Relaxed structures from a DFT study of a C vacancy near the interface of nitrided SiO2 on the polar faces of 4H-SiC

They can include metastable forms and reference structures, such as a clean host or a free molecule. Learned potentials proposed many of the starting structures, and made any amorphous part.

A periodic cell (C82H3N13O62Si122, charge +4), relaxed in r2SCAN:
282
Lattice="11.0972 0 0 -0.4268 11.089 0 -0.4669 -0.38 26.8402" pbc="T T T"
C 7.993 0.717 0.535
C 3.276 7.269 0.649
C 2.029 2.071 0.712
C 6.331 6.518 0.74
C 0.239 7.933 0.656
C 10.132 2.953 0.789
N 5.013 1.391 0.923
C 1.217 5.057 0.858
N 8.397 8.799 0.894
N 5.416 9.587 0.866
N 2.464 10.274 0.944
N 10.553 10.984 0.902
N 7.099 3.621 0.97
N 4.194 4.288 0.973
N 9.25 5.839 1.01
Si 7.119 10.036 1.234
Si 1.584 0.351 1.349
Si 9.727 1.156 1.289
Si 6.69 1.913 1.336
Si 3.759 2.592 1.349
Si 5.042 7.896 1.281
Si 2.01 8.606 1.336
Si 10.057 9.322 1.292
Si 0.765 3.332 1.416
Si 8.78 4.141 1.42
Si 5.84 4.775 1.431
Si 2.943 5.497 1.423
Si 8.064 7.096 1.403
Si 4.155 10.786 1.353
Si -0.153 6.239 1.462
C 1.593 0.386 3.248
C 9.699 1.139 3.205
C 6.724 1.865 3.236
C 4.998 7.778 3.184
C 2.013 8.498 3.214
C 10.147 9.239 3.207
C 7.143 10.036 3.177
C 4.157 10.745 3.247
C 3.723 2.598 3.255
C 0.754 3.341 3.29
C 8.842 4.096 3.295
C 5.863 4.834 3.299
C 2.889 5.568 3.292
C -0.11 6.293 3.314
C 7.983 7.063 3.279
Si 8.844 10.505 3.839
Si 6.29 0.156 3.874
Si 3.298 0.883 3.89
Si 0.308 1.618 3.881
Si 8.415 2.365 3.883
Si 5.434 3.096 3.894
Si 2.461 3.832 3.91
Si 10.555 4.566 3.921
Si 7.563 5.332 3.917
Si 4.589 6.066 3.9
Si 1.599 6.788 3.905
Si 9.701 7.543 3.905
Si 6.713 8.314 3.859
Si 3.726 9.03 3.869
Si 0.731 9.762 3.875
C 6.295 0.142 5.776
C 3.306 0.877 5.785
C 0.316 1.611 5.775
C 8.43 2.355 5.779
C 5.447 3.095 5.784
C 2.462 3.838 5.796
C 10.564 4.576 5.805
C 7.57 5.327 5.799
C 4.593 6.067 5.788
C 1.602 6.796 5.797
C 9.702 7.54 5.793
C 6.707 8.286 5.767
C 3.726 9.009 5.77
C 0.745 9.737 5.772
C 8.856 10.48 5.75
Si 1.601 0.376 6.395
Si 9.709 1.113 6.391
Si 6.727 1.862 6.411
Si 3.746 2.603 6.408
Si 0.755 3.338 6.408
Si 8.851 4.087 6.406
Si 5.868 4.822 6.416
Si 2.893 5.563 6.412
Si -0.108 6.306 6.417
Si 7.995 7.046 6.415
Si 5.011 7.781 6.414
Si 2.027 8.512 6.422
Si 10.137 9.254 6.416
Si 7.147 9.998 6.402
Si 4.162 10.733 6.408
C 1.599 0.369 8.278
C 9.706 1.106 8.273
C 6.726 1.867 8.301
C 3.747 2.609 8.29
C 0.751 3.341 8.293
C 8.845 4.095 8.281
C 5.862 4.822 8.306
C 2.892 5.566 8.296
C -0.111 6.321 8.305
C 8.001 7.048 8.309
C 5.01 7.779 8.307
C 2.029 8.518 8.324
C 10.145 9.259 8.32
C 7.148 9.996 8.297
C 4.161 10.734 8.305
Si -0.1 -0.102 8.934
Si 8.003 0.63 8.931
Si 5.019 1.374 8.93
Si 2.052 2.083 8.886
Si 10.109 2.84 8.867
Si 7.149 3.595 8.934
Si 4.161 4.33 8.946
Si 1.183 5.095 8.894
Si 9.29 5.809 8.937
Si 6.295 6.542 8.934
Si 3.307 7.281 8.948
Si 8.432 8.77 8.941
Si 5.441 9.496 8.936
Si 2.453 10.244 8.94
Si 0.331 8.03 8.975
C 10.098 2.836 10.72
C -0.095 -0.096 10.848
C 8.001 0.633 10.832
C 5.015 1.382 10.825
C 2.057 2.07 10.755
C 7.155 3.601 10.832
C 1.181 5.104 10.765
C 9.302 5.809 10.848
C 6.306 6.535 10.826
C 8.438 8.777 10.84
C 5.431 9.484 10.836
C 4.157 4.332 10.863
C 3.31 7.266 10.864
C 0.343 8.035 10.94
C 2.454 10.258 10.854
Si 0.739 3.33 11.154
Si 9.714 1.145 11.436
Si 6.716 1.878 11.446
Si 8.877 4.067 11.439
Si 8.009 7.045 11.442
Si 4.172 10.752 11.436
Si 1.6 0.397 11.484
Si 3.72 2.601 11.459
Si 5.878 4.82 11.479
Si 2.855 5.542 11.482
Si -0.089 6.277 11.498
Si 5.028 7.735 11.459
Si 2.088 8.543 11.519
Si 10.134 9.287 11.482
Si 7.133 10 11.451
C 0.733 3.31 12.885
C 9.719 1.163 13.343
C 6.679 1.875 13.316
C 7.993 7.05 13.309
C 7.098 9.999 13.341
C 4.133 10.71 13.329
C 3.697 2.592 13.376
C 8.891 4.042 13.367
C 5.9 4.822 13.392
C 2.842 5.489 13.441
C 4.965 7.697 13.367
C 10.093 9.299 13.401
C 1.6 0.411 13.516
C -0.132 6.247 13.464
Si 3.654 8.96 13.72
Si 0.328 1.836 13.915
Si 8.389 2.348 13.947
Si 2.218 3.661 13.903
Si -0.409 4.324 13.916
Si 7.643 5.322 13.936
Si 6.252 0.154 13.967
Si 3.355 0.874 14.031
Si 5.431 3.122 14.016
Si 9.648 7.568 14.001
Si 6.684 8.261 13.977
Si 8.761 10.563 13.963
Si 4.576 5.956 14.08
Si 0.516 9.922 14.196
Si 1.472 6.285 14.306
C 0.731 3.286 15.22
O 3.206 8.757 15.258
H 6.661 8.248 15.456
O 3.648 0.94 15.644
O 8.391 2.178 15.578
O 7.89 5.424 15.552
O 8.548 10.728 15.593
N 6.297 0.403 15.702
O 4.552 5.686 15.709
N 9.455 7.729 15.699
N 5.37 3.104 15.764
N 0.668 9.339 15.8
N 1.57 6.65 15.957
Si 7.918 0.748 16.23
Si 5.06 1.465 16.327
H 0.717 3.259 16.309
Si 2.044 8.33 16.285
Si 8.907 6.278 16.472
O 10.272 5.39 16.75
Si 10.39 8.72 16.749
Si 5.006 4.497 16.769
Si 0.511 6.165 17.288
O 6.107 5.175 17.748
O 0.026 7.656 17.734
O 2.64 8.425 17.744
O 7.914 0.862 17.798
O 3.888 3.926 17.827
O 8.18 6.779 17.782
O 9.747 9.684 17.846
O 4.902 1.525 17.931
Si 6.837 6.359 18.583
O 1.104 5.583 18.669
O 5.923 7.686 18.708
O 0.234 0.659 18.845
Si 3.971 2.592 18.773
O 2.491 1.977 18.94
Si 7.603 0.384 19.311
Si 2.459 8.851 19.308
O 2.015 10.399 19.257
O 5.996 10.357 19.33
Si 9.988 10.467 19.255
Si 1.7 0.726 19.548
Si 5.51 8.856 19.758
O 8.544 10.807 19.81
O 7.418 5.841 19.985
O 1.433 7.816 20.028
O 3.915 8.799 19.974
O 10.129 6.24 20.145
Si 0.666 6.369 20.075
O 7.411 1.743 20.152
O 4.594 2.82 20.23
O -0.38 9.786 20.566
Si 8.794 5.534 20.787
O 8.918 3.909 20.876
O 1.455 0.816 21.158
O 6.191 8.465 21.161
Si 7.912 2.724 21.355
O 1.202 5.66 21.422
Si 5.116 2.629 21.748
Si 0.213 10.656 21.832
O 6.535 3.396 21.908
O 5.414 1.082 22.157
O 7.568 10.449 22.172
O 8.596 6.148 22.261
O 8.649 1.855 22.512
Si 6.584 9.226 22.516
O 10.524 0.053 22.756
O 3.983 3.146 22.767
O 1.25 9.886 22.818
Si 8.97 0.341 22.993
Si 1.316 5.791 23.018
O 5.287 9.816 23.275
O 2.383 6.932 23.442
Si 5.262 0.25 23.535
Si 7.739 6.645 23.511
O 7.325 8.187 23.466
O 1.835 4.394 23.604
O 6.419 5.72 23.69
O -0.07 6.172 23.75
O 3.703 0.234 23.89
Si 3.196 3.67 24.057
Si 2.022 10.365 24.164
O 8.636 0.034 24.572
O 6.13 0.886 24.778
O 4.208 4.691 24.817
Si 5.308 5.863 24.831
O 8.651 6.593 24.84
O 4.601 7.327 24.765
Si 3.01 7.557 24.772
O 2.556 9.068 24.966
O 1.489 0.133 25.141
O 2.665 2.54 25.09
Si 10.13 6.065 25.076
O -0.048 2.186 25.203
O 8.261 2.397 25.351
Si 7.598 0.888 25.482
O 9.985 4.497 25.472
Si 1.425 1.663 25.664
Si 9.734 2.928 25.799
O 2.527 6.706 26.128
O -0.254 7.186 26.122
O 6.149 5.881 26.224
H 0.795 4.674 26.607

A periodic cell (C82H3N13O62Si122, charge +4), relaxed in r2SCAN:
282
Lattice="11.0972 0 0 -0.4268 11.089 0 -0.4669 -0.38 26.8402" pbc="T T T"
C 7.99 0.709 0.532
C 3.278 7.267 0.649
C 2.028 2.065 0.705
C 6.333 6.513 0.734
C 0.236 7.931 0.656
C 10.132 2.949 0.782
C 1.218 5.052 0.848
N 5.015 1.383 0.915
N 8.396 8.792 0.886
N 5.418 9.578 0.859
N 2.465 10.265 0.937
N 10.553 10.977 0.894
N 7.1 3.613 0.965
N 4.197 4.281 0.964
N 9.253 5.831 1.002
Si 7.119 10.026 1.229
Si 1.586 0.342 1.342
Si 9.729 1.149 1.282
Si 6.691 1.906 1.333
Si 3.761 2.585 1.341
Si 5.042 7.885 1.272
Si 2.01 8.595 1.329
Si 10.058 9.312 1.284
Si 4.157 10.777 1.346
Si 0.766 3.328 1.408
Si 8.782 4.135 1.415
Si 5.843 4.769 1.423
Si 2.946 5.493 1.413
Si 8.066 7.088 1.394
Si -0.15 6.234 1.454
C 1.598 0.377 3.241
C 9.703 1.131 3.198
C 6.728 1.856 3.232
C 3.729 2.589 3.247
C 5.004 7.769 3.178
C 2.019 8.49 3.209
C 10.151 9.231 3.199
C 7.148 10.027 3.171
C 4.163 10.736 3.24
C 0.76 3.332 3.282
C 8.846 4.087 3.288
C 5.868 4.825 3.292
C 2.895 5.559 3.283
C -0.104 6.284 3.306
C 7.989 7.055 3.27
Si 8.85 10.496 3.832
Si 6.295 0.147 3.869
Si 3.305 0.874 3.884
Si 0.313 1.609 3.872
Si 8.42 2.356 3.876
Si 5.438 3.087 3.888
Si 2.467 3.823 3.901
Si 10.561 4.557 3.912
Si 7.568 5.325 3.91
Si 4.595 6.059 3.893
Si 1.606 6.78 3.896
Si 9.707 7.534 3.896
Si 6.719 8.305 3.851
Si 3.733 9.021 3.862
Si 0.736 9.752 3.868
C 8.866 10.467 5.743
C 6.305 0.131 5.772
C 3.318 0.865 5.78
C 0.326 1.598 5.766
C 8.438 2.343 5.771
C 5.456 3.084 5.779
C 2.473 3.825 5.785
C 10.574 4.563 5.794
C 7.579 5.317 5.791
C 4.605 6.058 5.782
C 1.614 6.785 5.787
C 9.713 7.528 5.782
C 6.719 8.276 5.758
C 3.74 8.999 5.763
C 0.755 9.725 5.764
Si 1.613 0.364 6.388
Si 9.718 1.1 6.382
Si 6.736 1.851 6.405
Si 3.755 2.59 6.404
Si 0.768 3.325 6.397
Si 8.86 4.076 6.395
Si 5.878 4.811 6.41
Si 2.905 5.551 6.402
Si -0.096 6.293 6.404
Si 8.007 7.035 6.407
Si 5.026 7.773 6.41
Si 2.042 8.502 6.413
Si 10.149 9.24 6.409
Si 7.158 9.985 6.397
Si 4.175 10.72 6.408
C 1.615 0.354 8.268
C 9.717 1.093 8.264
C 6.736 1.854 8.298
C 3.758 2.593 8.288
C 0.767 3.326 8.28
C 8.854 4.086 8.269
C 5.874 4.808 8.3
C 2.909 5.552 8.28
C -0.095 6.305 8.286
C 8.015 7.036 8.3
C 5.033 7.771 8.303
C 2.054 8.507 8.309
C 10.162 9.24 8.312
C 7.163 9.983 8.292
C 4.177 10.719 8.31
Si 10.124 2.833 8.844
Si -0.083 -0.119 8.921
Si 8.012 0.614 8.922
Si 5.03 1.36 8.93
Si 2.063 2.063 8.887
Si 7.161 3.582 8.926
Si 4.173 4.315 8.94
Si 1.201 5.083 8.878
Si 9.307 5.799 8.925
Si 6.313 6.527 8.928
Si 3.33 7.265 8.938
Si 8.446 8.757 8.937
Si 5.463 9.486 8.947
Si 2.465 10.231 8.945
Si 0.363 8.01 8.96
C 10.113 2.835 10.69
C 1.203 5.091 10.743
C -0.086 -0.117 10.823
C 8.007 0.619 10.828
C 5.024 1.37 10.83
C 2.063 2.044 10.761
C 7.167 3.584 10.829
C 9.323 5.801 10.835
C 6.33 6.513 10.818
C 3.35 7.245 10.835
C 8.46 8.762 10.837
C 4.168 4.312 10.86
C 0.401 8.005 10.898
C 5.462 9.478 10.868
C 2.467 10.246 10.857
Si 0.754 3.323 11.134
Si 9.728 1.143 11.382
Si 6.722 1.863 11.438
Si 8.894 4.062 11.416
Si 8.026 7.032 11.436
Si 10.193 9.24 11.445
Si 1.587 0.363 11.513
Si 3.721 2.584 11.46
Si 5.887 4.803 11.472
Si 2.872 5.536 11.467
Si -0.061 6.27 11.479
Si 5.055 7.713 11.457
Si 2.151 8.517 11.537
Si 7.173 9.991 11.483
Si 4.178 10.743 11.451
C 0.736 3.331 12.862
C 9.718 1.185 13.258
C 6.676 1.86 13.33
C 8.894 4.035 13.348
C 8.001 7.032 13.303
C 10.146 9.232 13.284
C 3.685 2.568 13.388
C 5.899 4.802 13.394
C 2.848 5.49 13.435
C -0.121 6.241 13.447
C 4.993 7.688 13.361
C 4.12 10.697 13.356
C 7.146 10.014 13.464
C 1.522 0.405 13.561
Si 3.605 8.906 13.647
Si 0.324 1.863 13.882
Si 8.407 2.326 13.855
Si 2.212 3.667 13.888
Si -0.405 4.34 13.891
Si 7.646 5.311 13.923
Si 8.914 10.535 13.86
Si 6.238 0.148 13.98
Si 3.277 0.837 14.02
Si 5.415 3.108 14.009
Si 9.668 7.573 13.966
Si 6.699 8.231 14.001
Si 4.58 5.957 14.066
Si 1.469 6.268 14.313
Si 0.147 10.14 14.513
C 0.714 3.308 15.195
O 3.167 8.668 15.189
O 9.778 10.674 15.303
O 8.463 2.137 15.533
O 7.884 5.397 15.543
H 6.658 8.175 15.48
O 3.503 0.935 15.658
O 4.544 5.675 15.701
N 9.455 7.728 15.672
N 6.18 0.454 15.751
N 5.364 3.082 15.798
N 0.696 9.306 15.903
N 1.548 6.609 15.97
Si 4.86 1.484 16.345
H 0.694 3.282 16.284
Si 2.04 8.292 16.27
Si 7.5 1.245 16.398
Si 8.902 6.282 16.444
Si 4.975 4.516 16.783
O 10.243 5.371 16.75
Si 10.369 8.735 16.758
Si 0.476 6.158 17.293
O 8.154 6.78 17.747
O 2.664 8.381 17.728
O 3.845 3.938 17.826
O 6.081 5.173 17.765
O -0.038 7.631 17.754
O 7.823 1.071 17.89
O 4.798 1.527 17.949
O 9.627 9.629 17.872
Si 6.829 6.373 18.57
O 1.08 5.574 18.674
O 5.919 7.705 18.694
O 0.231 0.607 18.785
Si 3.905 2.626 18.806
O 2.435 2.002 18.97
O 2.019 10.394 19.224
Si 9.953 10.453 19.231
Si 2.459 8.841 19.277
O 5.993 10.38 19.321
Si 7.556 0.44 19.399
Si 1.674 0.702 19.524
Si 5.503 8.867 19.75
O 8.967 -0.171 19.788
O 7.408 5.86 19.973
O 1.43 7.821 20.016
O 3.912 8.815 19.962
Si 0.653 6.376 20.07
O 7.335 1.777 20.244
O 4.577 2.857 20.237
O 10.114 6.249 20.152
O -0.435 9.774 20.555
Si 8.776 5.564 20.795
O 8.877 3.937 20.914
O 1.414 0.792 21.129
O 6.195 8.487 21.148
Si 7.871 2.771 21.427
O 1.189 5.671 21.422
Si 5.078 2.658 21.768
Si 0.173 10.642 21.818
O 6.488 3.438 21.967
O 7.536 10.491 22.145
O 5.379 1.111 22.167
O 8.571 6.197 22.256
Si 6.57 9.252 22.508
O 8.624 1.886 22.556
O 10.491 0.063 22.739
O 3.917 3.164 22.751
O 1.212 9.883 22.81
Si 8.944 0.358 22.998
Si 1.289 5.806 23.019
O 5.264 9.833 23.253
O 2.366 6.937 23.441
Si 5.233 0.261 23.538
Si 7.722 6.682 23.515
O 7.323 8.23 23.465
O 1.792 4.41 23.626
O 6.397 5.76 23.677
O -0.102 6.191 23.738
O 3.673 0.233 23.879
Si 3.159 3.689 24.061
Si 1.991 10.363 24.154
O 8.608 0.022 24.566
O 6.11 0.884 24.78
O 4.193 4.703 24.797
Si 5.291 5.879 24.826
O 8.631 6.607 24.842
O 4.583 7.342 24.764
Si 2.99 7.56 24.774
O 2.529 9.071 24.957
O 1.464 0.136 25.13
O 2.65 2.545 25.088
Si 10.11 6.072 25.075
O -0.058 2.191 25.195
O 8.251 2.388 25.351
Si 7.581 0.883 25.486
O 9.963 4.499 25.455
Si 1.412 1.664 25.661
Si 9.722 2.93 25.794
O 2.516 6.706 26.123
O -0.262 7.18 26.117
O 6.137 5.875 26.212
H 0.795 4.672 26.597

A periodic cell (C82H3N13O62Si122, charge +2), relaxed in r2SCAN:
282
Lattice="11.0972 0 0 -0.4268 11.089 0 -0.4669 -0.38 26.8402" pbc="T T T"
C 7.986 0.698 0.545
C 2.025 2.06 0.713
C 3.285 7.289 0.713
C 0.206 7.946 0.7
C 10.127 2.939 0.8
C 6.344 6.508 0.764
N 5 1.372 0.932
C 1.212 5.057 0.873
N 8.371 8.78 0.898
N 5.402 9.561 0.877
N 10.539 10.967 0.906
N 7.091 3.602 0.982
N 4.189 4.28 0.984
N 9.247 5.82 1.02
N 2.444 10.244 0.953
Si 9.725 1.133 1.305
Si 6.678 1.896 1.347
Si 5.028 7.847 1.282
Si 1.989 8.547 1.342
Si 10.042 9.284 1.298
Si 7.101 10.003 1.25
Si 1.572 0.323 1.354
Si 3.753 2.585 1.362
Si 0.761 3.329 1.426
Si 8.773 4.131 1.432
Si 5.838 4.772 1.439
Si 2.941 5.511 1.43
Si 8.047 7.071 1.41
Si 4.134 10.752 1.36
Si -0.162 6.245 1.471
C 9.676 1.127 3.22
C 6.703 1.849 3.248
C 4.989 7.763 3.208
C 1.985 8.49 3.244
C 10.118 9.231 3.221
C 7.123 10.02 3.192
C 1.571 0.373 3.255
C 3.705 2.585 3.267
C 0.739 3.328 3.301
C 8.825 4.081 3.308
C 5.849 4.821 3.313
C 2.875 5.556 3.306
C -0.126 6.279 3.329
C 7.975 7.049 3.292
C 4.135 10.726 3.256
Si 8.83 10.48 3.842
Si 6.27 0.132 3.872
Si 3.28 0.863 3.886
Si 0.291 1.599 3.881
Si 8.399 2.346 3.886
Si 5.418 3.081 3.897
Si 2.446 3.821 3.915
Si 10.539 4.553 3.924
Si 7.549 5.319 3.923
Si 4.575 6.054 3.908
Si 1.583 6.777 3.91
Si 9.684 7.529 3.908
Si 6.692 8.288 3.859
Si 3.705 8.997 3.86
Si 0.714 9.733 3.871
C 6.268 0.128 5.783
C 3.281 0.864 5.791
C 0.288 1.599 5.784
C 8.399 2.342 5.791
C 5.42 3.083 5.797
C 2.436 3.824 5.811
C 10.537 4.558 5.815
C 7.546 5.311 5.814
C 4.566 6.05 5.809
C 1.576 6.777 5.812
C 9.679 7.521 5.806
C 6.684 8.268 5.779
C 3.703 8.992 5.779
C 0.716 9.728 5.78
C 8.825 10.469 5.761
Si 1.571 0.364 6.383
Si 9.676 1.102 6.383
Si 6.693 1.85 6.407
Si 3.717 2.589 6.407
Si 0.723 3.326 6.405
Si 8.821 4.073 6.407
Si 5.84 4.812 6.421
Si 2.861 5.55 6.422
Si -0.137 6.289 6.415
Si 7.966 7.034 6.416
Si 4.983 7.771 6.413
Si 1.998 8.502 6.406
Si 10.106 9.243 6.398
Si 7.116 9.985 6.393
Si 4.135 10.719 6.394
C 1.572 0.361 8.28
C 9.671 1.095 8.28
C 6.688 1.851 8.312
C 3.719 2.592 8.304
C 0.719 3.325 8.304
C 8.815 4.076 8.297
C 5.834 4.808 8.325
C 2.856 5.547 8.327
C -0.142 6.289 8.316
C 7.964 7.026 8.324
C 4.975 7.761 8.323
C 1.993 8.5 8.322
C 10.104 9.24 8.307
C 7.108 9.975 8.3
C 4.133 10.716 8.305
Si -0.135 -0.123 8.895
Si 7.959 0.609 8.908
Si 4.982 1.351 8.934
Si 2.017 2.081 8.88
Si 10.081 2.829 8.869
Si 7.116 3.579 8.937
Si 1.144 5.066 8.921
Si 9.252 5.792 8.943
Si 3.272 7.268 8.95
Si 0.281 8.006 8.937
Si 8.391 8.753 8.927
Si 5.403 9.478 8.938
Si 2.427 10.23 8.905
Si 4.134 4.314 8.956
Si 6.255 6.532 8.952
C 10.069 2.816 10.742
C -0.13 -0.12 10.809
C 7.942 0.6 10.817
C 2.025 2.067 10.765
C 7.121 3.578 10.847
C 1.14 5.058 10.823
C 8.389 8.756 10.831
C 2.426 10.221 10.83
C 4.971 1.34 10.851
C 4.131 4.317 10.878
C 9.262 5.79 10.863
C 6.247 6.532 10.868
C 3.248 7.269 10.894
C 0.278 8.006 10.88
C 5.388 9.461 10.857
Si 0.701 3.29 11.23
Si 9.65 1.101 11.349
Si 1.586 0.368 11.386
Si 6.675 1.853 11.444
Si 1.976 8.516 11.391
Si 10.087 9.256 11.437
Si 7.09 9.966 11.449
Si 3.7 2.584 11.465
Si 8.843 4.053 11.451
Si 5.851 4.805 11.498
Si 2.828 5.532 11.513
Si -0.126 6.264 11.527
Si 7.968 7.029 11.453
Si 4.958 7.742 11.514
Si 4.131 10.698 11.476
C 0.696 3.204 13.034
O 1.97 8.736 13.183
C 9.64 1.075 13.277
C 6.659 1.841 13.319
C 7.973 7.042 13.325
C 10.101 9.268 13.339
C 7.064 9.959 13.344
C 1.597 0.342 13.434
C 3.696 2.561 13.386
C 8.874 4.011 13.386
C 5.9 4.809 13.421
C 2.848 5.457 13.405
C 4.093 10.653 13.405
Si 0.257 1.556 13.526
C -0.143 6.227 13.459
C 4.883 7.7 13.465
Si 8.369 2.323 13.923
Si 2.281 3.699 13.903
Si 8.75 10.468 13.937
Si 6.231 0.124 13.979
Si 3.333 0.863 14.028
Si 5.427 3.103 14.02
Si 10.66 4.381 13.956
Si 7.654 5.317 13.968
Si 9.677 7.548 13.97
Si 6.656 8.233 14
Si 0.664 9.731 13.981
Si 4.535 5.92 14.075
Si 3.605 8.943 14.058
Si 1.433 5.988 14.516
C 1.029 4.257 15.233
O 8.407 2.143 15.548
H 6.676 8.242 15.482
O 8.009 5.475 15.565
O 8.527 10.702 15.557
N 6.281 0.387 15.718
O 3.616 0.934 15.652
O 4.531 5.666 15.714
N 9.545 7.824 15.669
N 0.805 9.396 15.652
N 5.367 3.089 15.774
N 1.714 6.817 15.979
Si 2.263 8.472 16.082
Si 7.919 0.724 16.211
Si 5.038 1.456 16.334
H 1.063 4.128 16.309
Si 8.982 6.404 16.479
Si -0.541 8.832 16.659
Si 5.03 4.502 16.768
O 10.342 5.563 16.835
Si 0.633 6.326 17.284
O 2.807 8.677 17.576
O 6.162 5.206 17.695
O 8.161 6.932 17.727
O 0.123 7.807 17.724
O 9.946 9.867 17.723
O 7.949 0.877 17.775
O 4.87 1.516 17.936
O 3.945 3.954 17.865
Si 6.868 6.402 18.538
O 1.192 5.691 18.661
O 5.898 7.685 18.71
Si 4.005 2.618 18.803
O 0.214 0.811 18.945
O 2.502 2.083 19.013
Si 2.507 8.977 19.169
O 2 10.509 19.159
Si 10.06 10.521 19.211
Si 7.663 0.377 19.287
O 6.029 10.384 19.287
Si 1.709 0.816 19.584
Si 5.524 8.896 19.731
O 8.57 10.7 19.727
O 7.496 5.847 19.904
O 1.514 7.92 19.909
O 3.928 8.922 19.906
O 7.528 1.734 20.139
O 10.186 6.303 20.123
Si 0.731 6.479 20.05
O 4.681 2.819 20.237
O -0.315 9.825 20.523
Si 8.856 5.563 20.747
O 8.987 3.934 20.842
O 6.189 8.505 21.137
O 1.524 0.821 21.201
Si 7.997 2.739 21.339
O 1.255 5.817 21.416
Si 5.19 2.636 21.764
Si 0.256 10.651 21.832
O 6.615 3.402 21.887
O 7.591 10.478 22.139
O 5.494 1.091 22.16
O 8.592 6.156 22.213
O 8.729 1.872 22.498
Si 6.613 9.247 22.497
O 10.543 0.024 22.738
O 4.053 3.142 22.776
O 1.274 9.869 22.82
Si 8.997 0.347 22.991
Si 1.34 5.842 23.027
O 5.325 9.827 23.272
O 7.373 8.196 23.412
Si 5.291 0.257 23.537
O 1.881 4.406 23.495
Si 7.746 6.64 23.482
O 2.391 6.971 23.488
O 6.406 5.746 23.664
O 3.72 0.255 23.829
O -0.065 6.143 23.752
Si 3.214 3.69 24.036
Si 2.058 10.371 24.16
O 8.633 0.029 24.555
O 6.137 0.882 24.791
O 4.21 4.715 24.795
Si 5.322 5.883 24.845
O 8.651 6.562 24.799
O 4.628 7.35 24.77
Si 3.031 7.567 24.834
O 2.627 9.107 24.968
O 1.52 0.153 25.114
O 2.647 2.57 25.063
Si 10.134 6.064 25.097
O -0.052 2.173 25.206
O 8.268 2.377 25.352
Si 7.607 0.872 25.504
O 9.977 4.483 25.467
Si 1.43 1.673 25.668
Si 9.734 2.922 25.817
O 2.521 6.729 26.138
O -0.285 7.149 26.134
O 6.163 5.844 26.222
H 0.787 4.685 26.622
